Computed values

Crystal  Symmetry  System  Method  Result  lab value
WRuSi4  C2/m  -  PET-MAD-S 1.6 (machine-learned potential)  shear modulus (Hill average) 91.11 GPa; Young's modulus (Hill average) 234.1 GPa  -
Fe  Fm3̄m, cubic  -  PET-OMat-S (machine-learned potential)  shear modulus (Hill average) 99.85 GPa; Young's modulus (Hill average) 229.1 GPa; elastic constant C11 168.2 GPa; elastic constant C12 78.33 GPa; elastic constant C44 169.0 GPa; Poisson's ratio (Hill average) 0.147  Fe (Im-3m): shear modulus 81.6 GPa (293 K, soft), Poisson's ratio 0.286 (300 K); Fe (bcc, Im-3m): Young's modulus 200 GPa (average)
YLaB₈C₄  I4/mmm, tetragonal  -  PET-OMat-S (machine-learned potential)  shear modulus (Hill average) 79.46 GPa; Young's modulus (Hill average) 212.6 GPa; elastic constant C11 288.3 GPa; elastic constant C12 236.1 GPa; elastic constant C13 85.76 GPa; elastic constant C33 589.4 GPa  -
B1 CdS  -  -  DFT-r2SCAN  shear modulus (Hill average) 36.71 GPa; Young's modulus (Hill average) 95.99 GPa; elastic constant C11 135.1 GPa; elastic constant C12 56.96 GPa; elastic constant C44 35.21 GPa  CdS (P63mc): Young's modulus 42 GPa; CdS (hexagonal, P63mc): shear modulus 15 GPa (polycrystal, 293 K)
Al₃Cu₄Ag₃  P3m1, trigonal  -  EAM (force field)  shear modulus (Hill average) 31.19 GPa; Young's modulus (Hill average) 85.55 GPa; elastic constant C11 163.6 GPa; elastic constant C12 102.7 GPa; elastic constant C13 77.81 GPa; elastic constant C33 158.7 GPa  -
GaN  Fm3̄m, cubic  on the lattice of AlN  DFT-PBEsol  shear modulus (Hill average) 229.5 GPa; Young's modulus (Hill average) 578.0 GPa; elastic constant C11 665.8 GPa; elastic constant C12 266.7 GPa; elastic constant C44 252.0 GPa  unstrained GaN (P63mc): shear modulus 118 GPa; unstrained GaN (wurtzite, P63mc): Young's modulus 287 GPa
KCsI₂  R3̄m, rhombohedral  at 2 GPa  PET-OMAD-S (machine-learned potential)  shear modulus (Hill average) 5.76 GPa; Young's modulus (Hill average) 15.78 GPa; elastic constant C11 27.49 GPa; elastic constant C12 11.77 GPa; elastic constant C13 20.01 GPa; elastic constant C33 25.32 GPa  -
MoSSe  P-3m1  -  PBE+D3(BJ)  shear modulus (Hill average) 42.99 GPa; Young's modulus (Hill average) 103.8 GPa; elastic constant C11 207.3 GPa; elastic constant C12 47.16 GPa; elastic constant C13 12.35 GPa  -